Calculated properties

Formula	Case	Method	Remark	Br 3d5/2 BE (vs. EF, one-point calibration to experiment) [eV]
uncovered (110) face of molybdenum	Br atom (bonded to H, and to 2 Mo of the surface) of intact adsorbed HBr, coverage 0.89 per nm²	r²SCAN ΔSCF on r²SCAN+rVV10 geometries	at best metastable, as a reacted form is lower	71.00